Calculated properties

Crystal & Symmetry & System & Theory & Remark & Result \\
\hline
Y$_4$ZnN$_3$ & P6$_3$/mmc, #194 & $\mathrm{N_{i}}^{0}$, relative to the pure elements, supercell of 48 atoms & hybrid DFT (HSE06) & doubtful: it includes the strain energy of another functional's geometry & energy of formation -0.75 eV \\
TiWMoAl$_9$ & Fmm2, #42 & $\mathrm{Si_{Al}}$ (next to 8 Al, 1 Mo, 1 Ti and 2 W), substitution level 1/27 & GAM & doubtful: it includes the strain energy of another functional's geometry & substitutional energy -0.18 eV \\
Zr3Fe2Rh & P4/mmm & - & vdW-DF-cx & - & mean density of states in a window of roughly ±0.2 eV centred on E$_F$ 0.639 states/eV per atom; spin polarization ratio near the Fermi energy 44.58 %; largest atomic spin magnetic moment 0.834 μ_B \\
CuCo$_2$As$_2$O$_8$ & P$\bar{1}$, #2 & (0 0 1) surface plane, 6.2 Å thick & CHGNet 0.3.0 (machine-learned potential) & - & E$_{surf}$ 0.18 J/m2 \\
cadmium ferrite (CdFe$_2$O$_4$) & I4$_1$/amd, #141 & $\mathrm{V_{Fe}}^{0}$, supercell of 28 atoms & TPSS & doubtful: the run may have ended in a false, metastable or unconverged electronic or spin state & computed HOMO-LUMO energy gap ΔE$_{HL}$ 0.000 eV \\
Pt3AuZn4 & P4/mmm & (110) surface, 4.0 Å film & DFT (PBEsol) & - & mean density of states in a window of roughly ±0.2 eV centred on E$_F$ 0.416 states/eV per atom \\
Cs$_2$Cu$_2$Cd$_2$SeS$_3$ & Cm, #8 & - & DFT (r2SCAN) & - & mean nearest-neighbor distance d$_{NN}$(Se) 2.265 Å; mean nearest-neighbor distance d$_{NN}$(S) 2.141 Å \\
Ti$_3$IrRh$_2$ & P4/mmm, #123 & - & MACE-MPA-0 (machine-learned potential) & - & bulk modulus K 195 GPa \\
beta-vanadia & P2$_1$/m, #11 & $\mathrm{Br_{O}}$ (site 5 of 5), substitution level 1/20 & DFT (r2SCAN) & doubtful: it includes the strain energy of another functional's geometry & substitutional energy 4.98 eV \\
Zr$_4$AuAg & P4/mmm, #123 & - & r2SCAN+rVV10+SOC & - & mean density of states in a window of roughly ±0.2 eV centred on E$_F$ 0.473 states/eV per atom \\
Ti$_3$VFe$_4$ & P4/mmm, #123 & (1 1 0) surface plane, 10.2 Å thick & DFT (PBEsol) & - & E$_{vac}$ − E$_F$ 4.56 eV \\
BiSb$_3$S$_2$Te$_4$ & Pm, #6 & 2D sheet, 1-layer slab & DFT-LDA & - & computed energy gap 0.74 eV \\
TiMoSe$_4$ & Cm, #8 & - & DFT-LDA & without LO-TO splitting & highest optical phonon frequency at Γ 322 cm^-1 \\
Cs$_6$Fe$_2$O$_5$ & Cm, #8 & $\mathrm{Ba_{Cs}}$ (18-fold site), substitution level 1/12 & hybrid DFT (HSE06) & doubtful & total spin magnetic moment of the cell 0.500 μ_B; largest atomic spin magnetic moment 3.562 μ_B \\
Co2Ge & Pnma & (100) surface, 9.9 Å film & HISS & - & mean density of states in a window of roughly ±0.2 eV centred on E$_F$ 0.154 states/eV per atom; spin polarization ratio near the Fermi energy 49.42 %; largest atomic spin magnetic moment 1.907 μ_B \\
W$_2$RuNi & I4/mmm, #139 & (1 0 0) surface plane, 5.7 Å thick & DFT (r2SCAN) & - & E$_{surf}$ 3.41 J/m2 \\
Ge$_3$Te$_4$ & - & (001)-oriented slab, thickness ≈ 12 Å & DFT (PBEsol) & - & E$_{vac}$ − E$_F$ 4.79 eV \\
Ti$_9$ZnIn$_2$ & P4/mmm, #123 & - & r2SCAN+SOC & - & mean density of states in a window of roughly ±0.4 eV centred on E$_F$ 1.193 states/eV per atom \\
Mg$_3$Sc$_4$Al & P4/mmm, #123 & (1 1 0) surface plane, 7.4 Å thick & DFT-LDA & - & mean density of states in a window of roughly ±0.2 eV centred on E$_F$ 1.313 states/eV per atom \\
ordered Ta$_{0.75}$Nb$_{0.25}$P$_2$ & P1, #1 & - & DFT (PBEsol) & - & volume 15.6 Å³/atom \\
La$_2$Sc$_2$Bi$_2$P & I4/mmm, #139 & - & PET-MAD-S 1.6 (machine-learned potential) & - & Hill shear modulus 27.42 GPa; Young's modulus (Voigt–Reuss–Hill average) 71.29 GPa; second-order elastic constant C$_{11}$ 134.1 GPa; second-order elastic constant C$_{12}$ 27.53 GPa; second-order elastic constant C$_{13}$ 19.84 GPa; second-order elastic constant C$_{33}$ 132.2 GPa \\
La$_2$YPt$_4$Ga$_3$ & C222, #21 & $\mathrm{Al_{Ga}}$ (8-fold site), substitution level 1/9 & MACE-MPA-0 (machine-learned potential) & doubtful & substitutional energy -0.07 eV \\
CsCrTe$_2$ & C2/m, #12 & - & vdW-DF-cx & - & net magnetization 0.75 Bohr magnetons per atom \\
rhombohedral antimony tritelluride & R$\bar{3}$m, #166 & $\mathrm{Y_{Sb}}$, substitution level 1/14 & rVV10 & - & substitutional energy -2.98 eV \\
Mn$_2$ZrWO$_8$ & Cmmm, #65 & - & r2SCAN+rVV10 & not the ground state & net magnetization 0.67 Bohr magnetons per atom \\
VFeNiZn$_3$ & I4/mmm, #139 & - & DFT (PBEsol) & doubtful & volume 12.3 Å³/atom \\
Li$_2$NbF$_6$ & P$\bar{3}$1m, #162 & (10$\bar{1}$0) surface plane, 4.3 Å thick & DFT (r2SCAN) & doubtful: a missing or small moment may come from starting with too little spin, or none & E$_{vac}$ − E$_F$ 2.71 eV \\
GaAl$_2$P$_3$ & Pm, #6 & $\mathrm{S_{P}}$ (site 4 of 6), substitution level 1/12 & hybrid DFT (HSE06) & - & computed widest DOS gap near the Fermi level E$_F$ 1.976 eV; computed HOMO-LUMO energy gap ΔE$_{HL}$ 0.000 eV \\
Si3GeS4 & C2 & - & EV93 & - & electron effective mass 0.30 m0 \\
CaHf$_2$Ir$_2$ & Fmmm, #69 & - & WC & - & mean density of states in a window of roughly ±0.4 eV centred on E$_F$ 0.609 states/eV per atom \\
PdAu$_2$In$_6$ & Immm, #71 & (0 0 1) surface plane, 13.7 Å thick & DFT (PBEsol) & - & E$_{surf}$ 0.77 J/m2 \\
ZrMoSe4 & Cm & sheet, 1 layer & HSE03 & - & electron affinity (EA) 5.53 eV \\